Simulation summary

When the (1 1 0) surface plane of tetragonal ordered Sc0.5In0.5N (space group #123) (11.4 Å thick) is calculated with PET-OMAD-S (machine-learned potential), the surface formation energy is 1.04 J m⁻². We ran CHGNet 0.3.0 (machine-learned potential) on the (1 1 0) surface plane of alpha-tantalum (11.7 Å thick) and found that its surface formation energy is 1.92 J m⁻². Experiment gives Ta (bcc, Im-3m) a mean surface energy of 2.9 J/m² (best value, extrapolated to 0 K). We ran DFT-PBE on the (110) surface of Cu (space group Fm-3m) (7.6 Å film) (remark: doubtful: it includes the strain energy of another functional's geometry) and found that its surface formation energy is 1.54 J m⁻². As measured, Cu (Fm-3m) has a mean surface energy of 1.65 J/m² (solid-vapour). We ran PW91 on the (0 0 1) surface plane of orthorhombic ordered W0.5Mo0.5 (space group #47) (15.6 Å thick) (remark: doubtful: it includes the strain energy of another functional's geometry) and found that its surface formation energy is 2.97 J m⁻². We ran DFT-PBEsol on the (11-20) surface plane of rhombohedral cesium lutetium sulfide (CsLuS2) (space group #166) (6.0 Å thick) (remark: doubtful: it includes the strain energy of another functional's geometry) and found that its surface formation energy is 0.71 J m⁻². We ran DFT-PBEsol on the (11-20) surface plane of trigonal Hg3SeTe2 (space group #156) (6.8 Å thick) and found that its surface formation energy is 0.19 J m⁻². We ran PBE+D4 on the (11-20) surface plane of rhombohedral ordered AlP0.4As0.6 (space group #160) (6.0 Å thick) (remark: doubtful: it includes the strain energy of another functional's geometry) and found that its surface formation energy is 1.05 J m⁻². When the (10-10) surface plane of aluminum nitride (AlN) (5.4 Å thick) is calculated with DFT-PBE, the surface formation energy is 1.96 J m⁻². We ran DFT-PBE on the (1 1 0) surface plane of gallium arsenide (GaAs) (4.1 Å thick) and found that its surface formation energy is 0.44 J m⁻². Experimentally, it has a surface energy of 0.86 J/m² (zinc-blende, (110) face). When the (1 1 0) surface plane of tetragonal barium tungstate (BaWO4) (space group #141) (8.5 Å thick) is calculated with PET-OMat-S (machine-learned potential), the surface formation energy is 0.36 J m⁻². We ran DFT (LDA) on the (110) surface of TaMn2Al (space group Fm-3m) (8.4 Å film) (remark: doubtful: it includes the strain energy of another functional's geometry) and found that its surface formation energy is 2.93 J m⁻². We ran DFT-r2SCAN on the (0 1 0) surface plane of monoclinic ordered Sb2Se0.5Te2.5 (space group #8) (4.2 Å thick) (remark: doubtful: it includes the strain energy of another functional's geometry) and found that its surface formation energy is 0.13 J m⁻².